Calculated properties

corundum-type Mg₄Ta₂O₉, (10-10)-oriented surface; r2SCAN meta-GGA; surface formation energy 1.36 J/m²
TiVTc2 (Fm-3m), (211) surface; r2SCAN meta-GGA; vacuum work function 4.03 eV
NaGaO₂ (Pna2₁, no. 33); r2SCAN meta-GGA; BTE-calculated LTC along the a axis at 300 K using r2SCAN 7.99 W m-1 K-1; κ_ph(300 K) parallel to b from the Peierls–Boltzmann equation at the r²SCAN level 10.55 W m-1 K-1; r2SCAN BTE lattice thermal conductivity along c at 300 K 9.77 W m-1 K-1; phonon MFP at 50% of cumulative κ_L at 300 K from the Boltzmann transport equation with r2SCAN 53.5 nm; direction-averaged phonon thermal conductivity of the isotopically pure crystal at 300 K from the Boltzmann transport equation with r2SCAN 9.50 W m-1 K-1; four-phonon contribution to the total scattering rate of heat-carrying phonons at 300 K (BTE, r2SCAN) 7.4 %
Zn2SiSe4 (I-42m), temperature: 300, grain: 20; Boltzmann equation in r2SCAN+rVV10; r2SCAN BTE lattice thermal conductivity at 300 K, averaged over x, y and z 7.69 W m-1 K-1; minimum over directions of the lattice thermal conductivity κ_l at 300 K from r2SCAN Boltzmann transport 6.53 W m-1 K-1; κ_L,max/κ_L,min at 300 K (r2SCAN, BTE) 1.53; average phonon linewidth-to-frequency ratio at 300 K from the Boltzmann transport equation with r2SCAN 0.98 %; proportion of κ_L due to wave-like phonon tunnelling at 300 K (Boltzmann equation, r2SCAN) 1.06 %; direction-averaged κ_L (r2SCAN, phonon BTE, 300 K, grain size 20 nm) 1.87 W m-1 K-1
GdNiSb (F-43m); r2SCAN meta-GGA; largest atomic magnetic moment 7.03 μ_B; net magnetization 0.00 T; energy change from FM to the most stable non-FM ordering -5 meV per magnetic atom
WF₆ (Pnma, no. 62); r2SCAN+rVV10; volumetric mass density 5.23 g/cm^3; signed distance to the hull of all other phases (positive above) -531 meV per atom; E_coh per atom 4.87 eV per atom; vs experiment: density = 4.56 g/cm³ (orthorhombic)
stannite-type Cu₂ZnGeTe₄; r2SCAN meta-GGA; √⟨v_F²⟩ 2.83 10⁵ m/s; ω_p,a 0.54 eV; plasma frequency ω_p along b 0.54 eV; ω_p,c 0.49 eV
KSnIO₆ (P312, no. 149); HSE06 hybrid DFT; net magnetic moment μ 0.00 μB per atom